First-principles data

With r2SCAN+rVV10 on rescaled rev-vdW-DF2 geometries, we obtain for outward migration of carbon at the Ru(101̄5) stepped surface (1.0 C/nm², subsurface (≤ 2.15 Å deep) → surface, most stable site of each) (remark: not checked against measurements; a lower route may have been missed; not the effective barrier, as the route passes a lower minimum that would trap the atom) an energy of the saddle point relative to the starting site (without zero-point energy) of 0.08 eV.